Calculated properties

According to PET-OMAD-S (machine-learned potential), the (10-10) surface of ZrTi5 in P-62m (4.4 Å film) has a specific surface energy of 1.9 J/m2.